{"compound": "ZrSi2-type HfGe2 (010)/SiC (110) [F-43m] interface", "method": "r2SCAN+rVV10 with HSE06 band edges", "remark": "this method failed a lab check: a barrier's change between two metals on one substrate", "n-type Schottky barrier height [eV]": 0.46, "p-type Schottky barrier height [eV]": 1.76}
{"compound": "Pt (001) on top of B2O3 (01−11)", "method": "r2SCAN+rVV10 with HSE06 band edges", "n-type Schottky barrier height [eV]": 4.05}
{"compound": "Ir (111) on top of ZnAl2O4 (001)", "method": "r2SCAN+rVV10 with HSE06 band edges", "n-type Schottky barrier height [eV]": 3.28}
{"compound": "Rh2Si/Si (111) Schottky junction, with interfacial Al", "method": "r2SCAN with HSE06 band edges", "remark": "this method failed its lab check", "n-type Schottky barrier height [eV]": 0.63, "p-type Schottky barrier height [eV]": 0.49}
{"compound": "Pt7Cu/SiGe (110) Schottky junction", "method": "r2SCAN with HSE06 band edges", "remark": "this method failed its lab check", "n-type Schottky barrier height [eV]": 0.82, "p-type Schottky barrier height [eV]": 0.21}
{"compound": "BeCu on Si(111)", "method": "r2SCAN with HSE06 band edges", "remark": "this method failed its lab check", "n-type Schottky barrier height [eV]": 0.64, "p-type Schottky barrier height [eV]": 0.48}
{"compound": "TiSe/Si (110) Schottky junction", "method": "r2SCAN with HSE06 band edges", "remark": "this method failed its lab check", "n-type Schottky barrier height [eV]": 0.63, "p-type Schottky barrier height [eV]": 0.49}
{"compound": "W2B/InGaP2 (001) Schottky junction", "method": "r2SCAN with HSE06 band edges", "remark": "this method failed its lab check", "n-type Schottky barrier height [eV]": 0.46, "p-type Schottky barrier height [eV]": 1.27}
{"compound": "Mo (110) on top of anatase-structured TiO2 (101)", "method": "r2SCAN+rVV10 with HSE06 band edges", "n-type Schottky barrier height [eV]": 0.10}
{"compound": "cubic V3Sn (111)/trigonal Pd3P2S8 (0001) interface", "method": "r2SCAN+rVV10 with HSE06 band edges", "remark": "this method failed a lab check: a barrier's change between two metals on one substrate", "n-type Schottky barrier height [eV]": 0.93, "p-type Schottky barrier height [eV]": 1.59}
{"compound": "Mo3Ge/H-terminated diamond (111) Schottky junction", "method": "r2SCAN with HSE06 band edges", "remark": "this method failed its lab check", "n-type Schottky barrier height [eV]": 4.77, "p-type Schottky barrier height [eV]": 0.53}
{"compound": "monolayer WSSe (Se side down) on an Ag (110) electrode", "method": "r2SCAN+rVV10 with HSE06 band edges", "remark": "this method failed a lab check: a barrier's change between two contacts, against spectra", "n-type Schottky barrier height [eV]": 0.612, "p-type Schottky barrier height [eV]": 1.318}